Simulation summary

Within HSE06, a Ti_i center in monoclinic hafnium oxide in P21/c (net spin 0 μB at charge 0 and 1 μB at charge -1) (remark: the spin is unsure; a lower electronic state was found; the host also self-traps holes; such values missed their lab check) is found to have an emission FWHM at 0 K for hole capture in charge state -1 of 0.41 eV.
Within harmonic transition-state theory on optB88-vdW//rev-vdW-DF2, the reaction Ni(CO)4* → Ni(CO)3* + CO* on Si-terminated NiSi2(111) (remark: the same calculation in rev-vdW-DF2 missed its lab check on barriers) is found to have a log10(k1/s⁻¹), forward step, T = 200 °C of 6.7, a log10(k1/s⁻¹), forward step, T = 300 °C of 7.5, a log10(k1/s⁻¹), forward step, T = 400 °C of 8.1, a common logarithm of the rate constant of the back reaction in s⁻¹ per site, at 300 °C and unit coverages of 6.4 and a log₁₀ of the surface reaction probability per collision from the gas phase at 300 °C of -4.6.
Within DD-PBE0 on HSE06 geometries, Ga on Si's site next to In on Si's site in diamond cubic Si in Fd-3m (charge -1, spin 1/2, about C3v symmetry, nucleus: Si with 4 Si at 2.35 to 2.36 Å, 7.94 Å from the atom with the most spin, mean of 3 alike) is found to have a site spin magnetisation (Voronoi-cell integration) of 0.012 electrons.
CH2C(CH)N* → CH2CN* + CH* on Si-terminated TaSi2(10-12) was studied in RPBE//rev-vdW-DF2, where its ETS − EIS, with the adsorbed reactant as initial state equals 0.75 eV.
A Sb_Al center in sapphire (alumina) (charge -2, Sb relaxed off the site) was studied in r²SCAN, where its Sb displacement from the ideal lattice site equals 0.77 Å.
Within HSE06, Ru5Mg2B4 in Pbam (r2SCAN structure, axes c < a < b) is found to have an average carrier speed at the Fermi level of 5.10 ×10⁵ m/s.
Within r2SCAN+rVV10, a shorted capacitor of tetragonal (P4mm) BaTiO3 (001) between RuO2-ended SrRuO3(001) electrodes (17 cation planes thick, ending in BaO, cubic perovskite SrRuO3 strained to fit the film, abrupt single-domain model, with Sr in place of all the outermost cations at its top interface, polarized toward the top interface) (remark: not checked against measurements) is found to have a polarisation along the film normal at mid-thickness as a proportion of its bulk value of 63 %.
Within HSE06 on r2SCAN geometries, an O atom (bonded to 2 Ga and 1 Zn; to 2 Ga and 2 Zn without the defect; 3.64 Å from the defect) at interstitial H (charge +1; as a hydroxyl; nearest metals Ga at 2.4 Å, Zn at 2.4 Å, Zn at 2.5 Å, Zn at 2.8 Å and Ga at 2.9 Å) in glassy InGaZnO4 (remark: such values missed their lab check; a learned potential made the glass) is found to have a ¹⁷O quadrupolar coupling constant C_Q of 5.13 MHz.
Within B2GP-PLYP-D3(BJ)//ωB97X-D3(BJ), the gas-phase dissociation Ru(CO)(PH3) → Ru(PH3) + CO (remark: not checked against measurements; a ground state's spin is unsure; a species has a lower, rearranged form) is found to have a D_0 of 2.30 eV.
The reaction (O)2Zr(NEtMe)2* + H2O → (O)2Zr(NEtMe)(OH)* + HNEtMe (co-reactant's ligand exchange; following O-H* + Zr(NEtMe)4 → O-Zr(NEtMe)3* + HNEtMe and then O-H* + O-Zr(NEtMe)3* → (O)2Zr(NEtMe)2* + HNEtMe; the grafted Zr is bonded to four O of the surface) on hydroxylated monoclinic-phase ZrO2 (-111), bridging OH site density 4.5 per nm² (1.33 nm² cell) was studied in HSE06-D3(BJ)//r2SCAN+rVV10 (remark: r2SCAN+rVV10 missed its lab check on barriers; the reference surface relaxed to a lower form), where its activation barrier relative to an intermediate equals 0.30 eV, its ETS − E(separated reactants) equals -1.12 eV, its reverse barrier from an intermediate equals 0.34 eV and its overall activation energy, largest rise from any state to a later one, with desorption included equals 2.28 eV.
Ca and Si co-doped wurtzite AlN (25% and 25% of cation sites, respectively) (stress-free, one quasi-random Al24Ca12Si12N48 cell) was studied in r2SCAN+rVV10, where its average effective coordination number of N equals 2.9 and its average length of bonds to N equals 1.847 Å.
The 12 O atoms (those within 4 Å of the defect) at an O vacancy (charge +2; the missing O was bonded to 2 In and 1 Ga; nearest metals Ga at 2.0 Å, Ga at 2.4 Å, In at 2.4 Å, In at 3.0 Å and Ga at 3.0 Å) in amorphous indium gallium zinc oxide with an atomic ratio of In:Ga:Zn = 1:3:2 was studied in r²SCAN (remark: not checked against measurements; a learned potential made the glass; includes a lasting rearrangement of the glass; without the cell's charged background, about 0.2 eV higher per unit of positive charge), where its mean O 1s binding energy shift in the initial-state approximation, relative to the same atoms without the defect equals 0.23 eV.
Within harmonic transition-state theory on rev-vdW-DF2, the reaction Ti(CH3)2Cp2* → Ti(CH2)(CH3)Cp2* + H* on Si-terminated C49-TiSi2(021) (axes a < c < b) (remark: this method missed its lab check on barriers) is found to have a log10(k1/s⁻¹), forward step, T = 200 °C of 1.4, a log10(k1/s⁻¹), forward step, T = 300 °C of 3.4, a log10(k1/s⁻¹), forward step, T = 400 °C of 4.8, a common logarithm of the rate constant of the back reaction in s⁻¹ per site, at 300 °C and unit coverages of -1.5 and a log₁₀ of the surface reaction probability per collision from the gas phase at 300 °C of -4.3.
Within HSE06 ΔSCF on r2SCAN+rVV10 geometries, a C atom (bonded to H, N and 2 C; one of 2 alike) of intact adsorbed SiH3(NiPr2) on bare MgO(100) (coverage 0.71 per nm²) (remark: not checked against measurements) is found to have a core-level C 1s binding-energy shift (relative to C bonded to H, N and 2 C in gaseous SiH3(NiPr2)) of -1.61 eV.
self-trapped holes (a peroxide at charge +2) in amorphous In-Ga-Zn oxide (In:Ga:Zn = 1:4:1) (on atoms within a few Å of an O site at the top of the valence band, originally bonded to Ga at 1.82 Å, Ga at 1.91 Å, In at 2.10 Å) was studied in DD-PBE0 (remark: a learned potential made the glass; not checked against measurements, and a related check on crystals missed; a single hole may be bound too weakly; one site in one model), where its (0/+) defect level below the bottom of the conduction band equals 2.97 eV and its (0/+) defect level above the top of the valence band equals 1.19 eV.
An In atom (with a share of the trapped electrons; neighbours O at 2.08, 2.15, 2.26 and 2.31 Å; nearest metal In at 2.87 Å; 2.76 Å from the defect) at interstitial H (charge -1; as a hydroxyl; nearest metals Zn at 2.5 Å, Zn at 2.6 Å, Zn at 2.7 Å, In at 2.8 Å and Zn at 3.0 Å) in amorphous indium zinc oxide with an atomic In:Zn ratio of 1:1 was studied in LAK on r2SCAN geometries (remark: such values missed their lab check, which had only other elements; a learned potential made the glass; it may ionize in a larger cell; metals trap two of the electrons, and in HSE06 such forms are almost never as stable as charge +1; includes a lasting rearrangement of the glass), where its ¹¹⁵In C_Q equals 186 MHz and its electric-field-gradient (EFG) asymmetry η equals 0.79.
Within collision-limit rate theory on PW6B95-D3(BJ)//ωB97X-D3(BJ), the gas-phase ligand exchange Ni(CH2CHCH2)Cp + AlH(CH3)2 → NiHCp + Al(CH2CHCH2)(CH3)2 (remark: not checked against measurements; no saddle was found, and the real rate may be far lower; needs a change of spin, so may be far slower) is found to have a log10 of the upper limit to the high-pressure rate constant (cm³ molecule⁻¹ s⁻¹) for the triplet pathway at 100 °C of -18.4, a log10 of the upper limit to the high-pressure rate constant (cm³ molecule⁻¹ s⁻¹) for the triplet pathway at 200 °C of -16.0, a log10 of the upper limit to the high-pressure rate constant (cm³ molecule⁻¹ s⁻¹) for the triplet pathway at 300 °C of -14.5 and a log10 of the upper limit to the high-pressure rate constant (cm³ molecule⁻¹ s⁻¹) for the triplet pathway at 400 °C of -13.4.
Within ωB97M-V//ωB97X-D3(BJ), the gas-phase dissociative ionization e⁻ + C2H3F → CH2=CF⁺ + H + 2 e⁻ (parent molecule: fluoroethylene) is found to have a 0 K thermochemical threshold energy of 13.44 eV.
Within HSE06, a Fe_Ga center in CuAu-I AlGaAs2 (an ordered alloy) (remark: this method missed its lab check) is found to have a highest stable charge state of 0.00 e and a lowest charge state that is stable of -1 e.
adsorbed CH3C(CH)(CH3)NH2 on Ir(111) was studied in rev-vdW-DF2, where its Bader charge on the adsorbate (net) equals -0.01 e, its adsorption-induced work function change at a coverage of one adsorbate per 1.03 nm² equals -1.31 eV and its upper end of the adsorbate's harmonic vibrational spectrum equals 3390 cm^-1.
the gas-phase dissociative electron attachment e⁻ + 1-C6H12 → CH3CH2CH2CHCHCH2 + H⁻ (parent molecule: 1-hexene) was studied in CCSD(T)//ωB97X-D3(BJ) (remark: not checked against measurements), where its 0 K thermochemical threshold energy equals 2.89 eV.
Within ωB97M-V//ωB97X-D3(BJ), gaseous PGMEA (name: 1-methoxy-2-propyl acetate) (remark: not checked against measurements) is found to have a first adiabatic ionization energy (cation relaxes to a rearranged structure) of 8.30 eV.
Al(N(CH3)2)2Br on Al-terminated Al3Ta(110) was studied in optB88-vdW//rev-vdW-DF2 (remark: the same calculation in rev-vdW-DF2 missed its lab check on binding energies), where its Gibbs adsorption energy within the harmonic approximation at 200 °C and 10 Pa equals -1.57 eV, its Gibbs adsorption energy within the harmonic approximation at 300 °C and 10 Pa equals -1.25 eV and its Gibbs adsorption energy within the harmonic approximation at 400 °C and 10 Pa equals -0.93 eV.
gaseous LaF3 (name: lanthanum trifluoride) was studied in ωB97X-D3(BJ), where its harmonic normal-mode frequency no. 1 of 6 counted from the lowest equals 52 cm^-1, its harmonic normal-mode frequency no. 2 of 6 counted from the lowest equals 122 cm^-1, its harmonic normal-mode frequency no. 3 of 6 counted from the lowest equals 124 cm^-1, its harmonic normal-mode frequency no. 4 of 6 counted from the lowest equals 515 cm^-1, its harmonic normal-mode frequency no. 5 of 6 counted from the lowest equals 515 cm^-1 and its harmonic normal-mode frequency no. 6 of 6 counted from the lowest equals 527 cm^-1.